Calculated properties

RuSi (Pm-3m), free-standing (111) slab, 0.42 nm thick,, 5 atomic layers, symmetric Si termination; PBEsol on rescaled r²SCAN geometries; density of states at the Fermi level 0.493 states/(eV atom)
the reaction SiClF3* → SiF3* + Cl* on Ni-terminated δ-Ni2Si(100) (axes b < a < c); harmonic transition-state theory on r²SCAN+rVV10//rev-vdW-DF2 (remark: the same calculation in rev-vdW-DF2 missed its lab check on barriers); log10 of the forward rate constant in s⁻¹ (200 °C) 9.1; log10 of the forward rate constant in s⁻¹ (300 °C) 9.7; log10 of the forward rate constant in s⁻¹ (400 °C) 10.0; log10 of the backward rate constant in s⁻¹ (300 °C, per site at unit coverages) 1.5; log10 of the reaction probability per collision from the gas (300 °C) -1.0